DFT results

When LiTiPdIn [F-43m] is calculated with BEEF-vdW, the formation energy per atom is -0.40 eV atom⁻¹.
When Pb5SnS4Se2 [P-3m1] (biaxially strained by -1.2% in the (11-20) plane) is calculated with r²SCAN+rVV10, the volume per atom is 26.4 Å³ per atom.
We ran TPSS on Sn2TiS2Se4 [P-3m1] and found that its calculated band gap E_g is 0.18 eV.
When BaSrZnTeO6 [F-43m] is calculated with DFT-PBEsol, the volume per atom is 13.0 Å³ per atom.
We ran mBEEF on V4CN3 [Pmm2] and found that its formation energy per atom is -0.96 eV atom⁻¹.
When NbRh3Cd2 [P4/mmm] is calculated with DFT-r2SCAN, the density is 10.67 g/cm3, the average distance from each atom to its closest neighbor is 2.720 Å, the unit-cell edge length a is 3.224 Å, the lattice parameter c is 9.379 Å and the average distance from the Cd site to its 8 nearest neighbors is 2.808 Å.
We ran DFT-HSE06 on BaMnNiSbAs [C2221] and found that its mean density of states in a window of roughly ±0.4 eV centred on E_F is 0.206 states/eV per atom, its spin polarization near the Fermi level is 82.45 % and its largest single-site spin moment (m_max) is 4.274 Bohr magnetons.
We ran DFT-r2SCAN on ZrIn2Ga [I4/mmm] (P = 0.5 GPa) and found that its lowest Γ-point phonon frequency excluding acoustic modes (imaginary reported as negative) is 87.54 cm-1.
We ran DFT-PBEsol on HfRhCo4 [F-43m] and found that its mean density of states in a window of roughly ±0.2 eV centred on E_F is 1.285 states/eV per atom, its spin polarization near the Fermi level is -68.28 %, its Hill-averaged shear modulus G_H is 92.11 GPa, its Hill Young's modulus E_H is 243.3 GPa, its stiffness matrix element C11 is 340.4 GPa and its stiffness matrix element C12 is 169.0 GPa.
When Ba2CoAl [R3m] is calculated with vdW-DF-cx, the volume per atom is 32.1 Å³ per atom.
When Li4CuBr5 [R3m] is calculated with DFT-PBEsol, the hole conductivity effective mass (directional harmonic mean) is 0.979 m_0, the Hill-averaged shear modulus G_H is 7.20 GPa, the Hill Young's modulus E_H is 19.74 GPa, the stiffness matrix element C11 is 39.48 GPa and the stiffness matrix element C12 is 21.62 GPa.
We ran PET-OMAD-S (machine-learned potential) on PdNiGe [P4/nmm] (+1.5% biaxial strain parallel to (110), zero out-of-plane strain) and found that its lowest Γ-point phonon frequency excluding acoustic modes (imaginary reported as negative) is 80.31 cm-1.
We ran DFT-PBEsol on Na2YScSeS3 [Pm] and found that its average electronic part of the relative permittivity is 6.075 and its long-wavelength refractive index n_∞ averaged over polarisation directions is 2.465.
We ran PET-OMAD-S (machine-learned potential) on In5B2Sb3As4 [R3m] and found that its stiffness matrix element C44 is 19.05 GPa, its ν_VRH is 0.342, its empirically estimated Vickers hardness is 2.997 GPa, its polycrystalline P-wave velocity is 3.796 km/s, its transverse elastic wave velocity in the polycrystal is 1.862 km/s and its θ_D from elastic constants is 209.8 K.
We ran DFT-PBEsol on Li2O [Fm-3m] ([111] axis strained uniaxially by +4.5%) and found that its lowest Γ-point phonon frequency excluding acoustic modes (imaginary reported as negative) is 372.6 cm-1, its average κ_L at 300 K is 15.12 W/(m·K), its lattice thermal conductivity in the c direction at 300 K is 12.94 W/(m·K) and its κ_l,avg (300 K, no isotope scattering) is 15.44 W/(m·K).
We ran DFT-HSE06 on Rb3BAs2 [C2/c] (P = 4.5 GPa) (remark: without LO-TO splitting) and found that its top zone-centre optical mode is 1048 cm-1.
We ran HISS on WNi3 [P6_3/mmc] and found that its mean density of states in a window of roughly ±0.2 eV centred on E_F is 0.462 states/eV per atom.
When CaAgSeBr [R-3m] is calculated with rVV10, the stiffness matrix element C13 is 19.56 GPa, the stiffness matrix element C33 is 35.45 GPa, the stiffness matrix element C44 is 12.60 GPa and the ν_VRH is 0.304.
We ran DFT-PBEsol on Ta4InC2P [P-6m2] and found that its mean density of states in a window of roughly ±0.2 eV centred on E_F is 0.378 states/eV per atom, its Hill-averaged shear modulus G_H is 119.9 GPa, its Hill Young's modulus E_H is 301.9 GPa, its stiffness matrix element C11 is 343.5 GPa, its stiffness matrix element C12 is 91.79 GPa and its stiffness matrix element C13 is 170.7 GPa.
We ran optPBE-vdW on MoPt3 [Pmmn] and found that its volume per atom is 15.7 Å³ per atom.
When GeSi2 [I4_1/amd] ([100] axis strained uniaxially by +1%) is calculated with DFT-HSE06, the calculated band gap E_g is 0.98 eV.
When Ti6Nb2VZn3 [Cmmm] is calculated with SevenNet-l3i5 (machine-learned potential), the formation energy per atom is -0.12 eV atom⁻¹.
When Ga2NAs [P3m1] (biaxially strained by +0.5% in the (11-20) plane) is calculated with DFT-PBEsol, the calculated band gap E_g is 0.00 eV.
We ran PET-OMAD-S (machine-learned potential) on ordered InP0.25Sb0.75 [R3m] (biaxially strained by -3% in the (0001) plane) (remark: without LO-TO splitting) and found that its top zone-centre optical mode is 298 cm-1.
We ran DFT-PBEsol on ordered Cd0.2Mg0.8O [I-4m2] (shear strain of +4.5% between the [001] and [100] directions) and found that its static dielectric constant ε_0 is 7.1.
We ran DFT-PBEsol on SrPbSO6 [P312] and found that its Hill-averaged shear modulus G_H is 41.28 GPa, its Hill Young's modulus E_H is 108.7 GPa, its stiffness matrix element C11 is 211.6 GPa, its stiffness matrix element C12 is 122.8 GPa and its stiffness matrix element C13 is 48.49 GPa.
We ran PET-MAD-S 1.6 (machine-learned potential) on Cd2Zn5S7 [R3m] and found that its stiffness matrix element C44 is 21.11 GPa, its ν_VRH is 0.333, its polycrystalline P-wave velocity is 4.883 km/s, its transverse elastic wave velocity in the polycrystal is 2.446 km/s and its θ_D from elastic constants is 295.4 K.
When A15 Nb3Rh is calculated with LAK, the formation energy per atom is -0.32 eV atom⁻¹.
We ran DFT-r2SCAN on ZnIn2SnO6 [R3] ([0001] axis strained uniaxially by +1.2%) (remark: without LO-TO splitting) and found that its top zone-centre optical mode is 631 cm-1.
We ran DFT-PBEsol on Ba4PI2Br3 [Cm] and found that its calculated band gap E_g is 1.55 eV.
We ran DFT-PBEsol on CaAlBiO [P6_3mc] and found that its lowest Γ-point phonon frequency excluding acoustic modes (imaginary reported as negative) is 43.71 cm-1.
We ran DFT (LDA) on NaBO2 [I-42d] and found that its formation energy per atom is -2.62 eV atom⁻¹. Experiment gives NaBO2 (R-3c) a formation enthalpy of -2.531 eV/atom (298 K).